First-principles data

Within r²SCAN, Nb2Co2Al [P4/mbm] is found to have a volume-normalized absorption cross section of a small nanosphere in water (400–700 nm) of 9.1 μm²/μm³ and a volume-normalized absorption cross section of a small nanosphere in water (700–1350 nm) of 3.3 μm²/μm³.